MACE-MPA-0 (machine-learned potential) run on La4Pd3PtP2As2O4 [Fmm2] finished: speed of sound (shear waves, polycrystal) = 2.088 km s⁻¹, Debye temperature from elastic constants = 265.8 K